In₂ZnPt₉ (space group #123), neutral Pt vacancy (site 1 of 4), pure-element reservoirs, 24-atom supercell / PET-OMAD-S (machine-learned potential) / energy of formation: 1.55 eV
Al₃InAs₂Sb₂ (space group #160), neutral Sb on the In site, pure-element reservoirs, 32-atom supercell / PBEsol / energy of formation: 1.74 eV
CuRh₃Sc₄ (space group #123), neutral Cu vacancy, pure-element reservoirs, 32-atom supercell / PBEsol (remark: doubtful) / energy of formation: 1.18 eV
SnSi11 (space group C222), neutral Si vacancy (site 4 of 5), 24-atom cell, Sn-rich / LDA (remark: doubtful: it includes the strain energy of another functional's geometry) / energy of formation: 3.41 eV